hybrid DFT (HSE06) predicts that MgSe2 (#58) has a computed energy band gap of 2.05 eV.

hybrid DFT (HSE06) predicts that KBC (#194) has a computed direct gap E_g,dir of 1.664 eV.

DFT (r2SCAN) gives Ta2O5 (#59) (+3% strain applied along the [010] axis) a lowest zone-center optical phonon frequency (negative if imaginary) of 15.89 cm^-1, a lattice thermal conductivity (κ_xx + κ_yy + κ_zz)/3 at 300 K of 10.10 W/m·K and an average lattice thermal conductivity of the isotopically pure crystal at 300 K of 10.11 W/m·K. In experiments on Ta2O5 (phase not stated), the thermal conductivity is 0.12 W/(m K) (cross-plane, 0.5-2.0 um sputtered film on silicon).

PET-OMAD-S (machine-learned potential) predicts that Ge5S4Te (#12) has an enthalpy of formation of -0.22 eV atom⁻¹.

HSE12 gives CoPt2Ni (P2/m) (+2.4% biaxial strain in the (001) plane) a V/N of 14.2 Å3/atom.

hybrid DFT (HSE06) gives ZnHg2Mg2S5 (#160) (-1.5% (11-20) biaxial strain) a cell length c of 48.84 Å, a ρ_calc of 4.864 g/cm^3, an average nearest-neighbor distance ⟨d_NN⟩ of 2.437 Å, a d_min(Mg–first shell) of 2.429 Å, a longest center-to-vertex distance in the Mg coordination polyhedron of 2.451 Å and an out-of-plane strain ε_⊥ for the (11-20) orientation of 1.475 %.

optB86b-vdW predicts that AlGe2Sb (I-42d) (+0.8% biaxial strain in the (001) plane) has a V/N of 27.4 Å3/atom.

DFT (PBEsol) gives Ba4B2O6BrCl (#156) an enthalpy of formation of -2.83 eV atom⁻¹.

vdW-DF3-opt1 gives AlKSbH (#160) an average electron effective mass of 0.37 m₀.

r2SCAN+D3(BJ) predicts that Sr3Bi2O4Te2 (R-3m) has a ρ_calc of 6.962 g/cm^3, an average nearest-neighbor distance ⟨d_NN⟩ of 2.685 Å, a lattice constant a of 3.837 Å, a cell length c of 56.13 Å and a mean O-site bond distance (CN = 6) of 2.635 Å.

DFT (PBEsol) gives CdLiCsS2 (#156) a second-order elastic constant C13 of 20.95 GPa, a second-order elastic constant C33 of 70.15 GPa, a second-order elastic constant C44 of 21.54 GPa, a Hill-averaged Poisson ratio of 0.268, a speed of sound (longitudinal, polycrystalline) of 3.837 km s⁻¹ and a speed of sound (shear waves, polycrystal) of 2.160 km s⁻¹.

PET-MAD-S 1.6 (machine-learned potential) gives Cd3Hg2S5 (R3m) a V/N of 25.7 Å3/atom.

Stillinger-Weber (force field) gives Cd2ZnSSe2 (P3m1) a lowest zone-center optical phonon frequency (negative if imaginary) of 38.48 cm^-1.

vdW-DF-cx predicts that Bi2LiLa (#129) (remark: doubtful: it includes the strain energy of another functional's geometry) has an enthalpy of formation of -0.79 eV atom⁻¹.

PET-MAD-S 1.6 (machine-learned potential) predicts that Ba4Li3AgAs4 (Imm2) has a V/N of 27.3 Å3/atom.

DFT-LDA predicts that Li2KSeCl (#107) has a hole effective mass m_h* harmonically averaged over directions of 1.249 m₀.